compound; symmetry; system; method; remark; net magnetization [Bohr magnetons per atom]
CuRuCaSrO₆; R3, No. 146; -; WC; -; 0.1
Ga₂CrSb₂; Ibam, No. 72; -; HSE; -; 0.4
PtCoF₆; R3̄, No. 148; (101̄0) slab, 5.8 Å slab; HISS; -; 0.5
VHf₃Te₈; R3̄m, No. 166; 2D sheet, layer count 2; GAM; doubtful; 0.1
Au₃V; P6₃/mmc, No. 194; -; GGA-PBEsol; not the ground state; 0.6
Pb2HfRuO6; I4/m; (100) surface, 5.6 Å film; HSE; doubtful: the run may have ended in a false, metastable or unconverged electronic or spin state; 0.0
TiMn2Ga3; -; (100) film, about 8 Å thick ({110} on the underlying tetragonal axes), with Al for the outermost Ga; r²SCAN; doubtful; 0.9
CuPd₃Fe; Cmcm, No. 63; (001) slab, 5.8 Å slab; HSE; doubtful: the cells may be in different spin or electronic states, so their differences needn't come from the stated change; 0.8
Co3Zn; R-3m; (10-10) surface, 5.8 Å film; HSEsol; -; 1.4
Al₅Pd₄Mn; P4/mmm, No. 123; (101) slab, 11.8 Å slab; HSE; -; 0.4
Rh₃Mn₂Ge; Cmmm, No. 65; (010) slab, 19.2 Å slab; r²SCAN; -; 1.6
MnNi2S6; C2/m; -; DFT-LDA; -; 0.3